First-principles data

1. Mo(110)-(2×1)-O (θ = 1/2, 3-fold hollow sites), surface Mo atom (bonded to 2 O and 10 Mo, and to N of the adsorbate; 1.1 Å below the adsorbate-free surface's top heavy atom) beside intact adsorbed Hf(NMe2)4, adsorption density 0.89 nm⁻²: PBEsol ΔSCF on r2SCAN+rVV10 geometries (remark: its lab check passed, but had no case like this; partly dissociated, with a bond stretched by over 18%; at best metastable, as a reacted form is lower) Mo 3d5/2 XPS peak position on a Fermi-referenced binding-energy scale calibrated with one measured line 228.33 eV, Mo 3d5/2 chemical shift referenced to the substrate's own Mo 3d5/2 line 0.43 eV